Within HSE06, a substitutional Re dopant in elemental silicon (most stable configuration of each charge state) (remark: a charge isn't stable at this strain) is found to have an E_f(ε) − E_f(0) for charge state q = +1 with E_F at the VBM, biaxial strain ε = -2% in the (001) plane, most favorable orientation of 125 meV, an E_f(ε) − E_f(0) for charge state q = +1 with E_F at the VBM, biaxial strain ε = +2% in the (001) plane, most favorable orientation of 99 meV, a strain-induced shift in formation energy for the lowest-energy defect orientation, uniaxial stress along [110], -1% strain, q = +1, E_F = E_VBM of 82 meV and a strain-induced shift in formation energy for the lowest-energy defect orientation, uniaxial stress along [110], +1% strain, q = +1, E_F = E_VBM of 24 meV.